First-principles data

- hydrogen interstitial in low-density a-InGaZnO4 with a density of 5.53 g cm⁻³, simulation cell of 168 atoms, sample ID 7: DD-PBE0 + transition-state theory with r2SCAN prefactors (remark: a learned potential made the glass; the activation energy is too high, to judge by measurements) log10 of the defect diffusion coefficient in cm²/s at 100 °C, with the Fermi level at the CBM and trapping at charge -1 -22.4, log10 of the defect diffusion coefficient in cm²/s at 200 °C, with the Fermi level at the CBM and trapping at charge -1 -17.9, log10 of the defect diffusion coefficient in cm²/s at 300 °C, with the Fermi level at the CBM and trapping at charge -1 -14.9, log10 of the defect diffusion coefficient in cm²/s at 400 °C, with the Fermi level at the CBM and trapping at charge -1 -12.9